Computed values

With DFT-PBEsol, we obtain for the (11-20) surface of HfZrCN in R3m (4.9 Å film) a mean distance to the nearest neighbour of 2.204 Å, a distance between the film's outermost nuclei of 3.293 Å and a shortest distance between two atoms of 2.147 Å.

Calculations on a neutral Li vacancy (next to 1 Br and 5 Cl) in Li4Cl3Br in C2/m (under +3% of biaxial strain in the (001) plane ({311} on the underlying cubic axes), 32-atom cell, from the pure elements) with PBEsol+D3 yield a defect formation energy of 4.6 eV.

With PET-OMat-S (machine-learned potential), we obtain for the (110) RuNiAl3 surface in I4mm (thickness t = 6.5 Å) a surface energy of 1.6 J/m².

With DFT (LDA), we obtain for HfZrAl in Ima2 a lattice constant a of 5.190 Å, a lattice constant b of 6.721 Å and a lattice constant c of 6.726 Å.

Calculations on the (110) InPbTe2 surface in P4/mmm (thickness t = 9.5 Å) with DFT (LDA) (remark: doubtful: it includes the strain energy of another functional's geometry) yield a surface energy of 0.3 J/m².

With PBE+D3(BJ), we obtain for an atomically thin sheet of ordered SnS0.25Se1.75 in Pm (thickness 1 layer) a calculated band gap of 0.8 eV.

With MS2, we obtain for the (11-20) Al2GaNP2 surface in P3m1 (thickness t = 5.5 Å) (remark: doubtful: it includes the strain energy of another functional's geometry) a surface energy of 0.8 J/m².

With PET-OMAD-S (machine-learned potential), we obtain for TiMoSi4 in F222 an energy of formation of -0.6 eV per atom.

Calculations on the (010) TiNbSi4 surface in Amm2 (thickness t = 7.0 Å) with DFT-PBE yield a work function of 4.6 eV.

As measured, FeBr2 (P-3m1) has a = 3.74 Å (CdI2 type) and a density of 4.64 g/cm³ (298 K). With rVV10, we obtain for CdI2-type FeBr2 in P-3m1 a lattice constant a of 3.747 Å, a lattice constant c of 6.176 Å, a density of 4.769 g/cm³, a mean distance to the nearest neighbour of 2.639 Å and a mean spacing of the layers of 6.176 Å.

With SCAN, we obtain for Zr2Ir in I4/mcm a density of states within about 0.4 eV of the Fermi level of 0.985 states/eV per atom.

With DFT-r2SCAN, we obtain for the (010) MnPd4Zn surface in P2_1/m (thickness t = 4.1 Å) (remark: not the ground state) a work function of 4.7 eV.

With DFT-r2SCAN, we obtain for Cs substituting for Ba in BaCaTi2O6 in Amm2 (1 in 4) (remark: doubtful: the moment doesn't fit the electron count, so bands are partly filled on this k-mesh) a net spin moment of the cell of 0.591 μB and a largest spin moment on one atom of 0.040 μB.

In experiments on In (I4/mmm), the mean surface energy is 0.674 J/m² (high temperature, near melting point). With DFT-PBE, we obtain for the (001) face-centered tetragonal In surface (thickness t = 8.6 Å) (remark: doubtful: it includes the strain energy of another functional's geometry) a surface energy of 0.4 J/m².

With DFT-PBEsol, we obtain for CaInAs in R3m a volume of 27 Å³ per atom.

Calculations on a sheet of Bi2Sb2S3Te3 in Cm (1 layer) with HSE06@PBE yield an ionization potential of 5.7 eV.

Calculations on the (110) ZB InP surface (thickness t = 16.6 Å) with DFT-PBEsol yield a mean distance to the nearest neighbour of 2.530 Å, a distance between the film's outermost nuclei of 15.02 Å and a shortest distance between two atoms of 2.510 Å.

With DFT-PBEsol, we obtain for Ti4Ni4GeSi3 in Pm (remark: doubtful: the average over energy may be far from the value at the Fermi level itself, and can even change the other way) a density of states within about 0.4 eV of the Fermi level of 0.536 states/eV per atom.

Calculations on the (11-20) In2GaAs3 surface in P3m1 (thickness t = 8.4 Å) with DFT-PBEsol yield a mean distance to the nearest neighbour of 2.534 Å, a distance between the film's outermost nuclei of 7.077 Å and a shortest distance between two atoms of 2.444 Å.

With DFT-HSE06, we obtain for an atomically thin sheet of GeCrTe3 in R-3 (thickness 1 layer) an electron affinity of 4.2 eV.

With DFT-r2SCAN, we obtain for the (100) LaCuAl3 surface in I4mm (thickness t = 10.6 Å) a density of states within about 0.2 eV of the Fermi level of 0.460 states/eV per atom.

With rSCAN, we obtain for HfZrTi6N8 in Amm2 a density of states within about 0.4 eV of the Fermi level of 0.386 states/eV per atom.

With BLYP, we obtain for TiTaCN in R3m a density of states within about 0.2 eV of the Fermi level of 0.331 states/eV per atom and a mean Fermi velocity of 6.734 10⁵ m/s.

In experiments on GaAs (F-43m), the electron affinity is 4.07 eV (p-type). With PBE0@PBE, we obtain for the (10-10) wurtzite GaAs surface in P6_3mc (thickness t = 14.0 Å) an electron affinity of 3.6 eV.